Simulation summary

At the r²SCAN level, a (211) slab of cubic In<sub>3</sub>La (Pm-3m) shows a work function φ of 3.58 eV.
At the r²SCAN level, the (10-10) surface of V3Ru4Si (R-3m) shows a work function φ of 4.23 eV.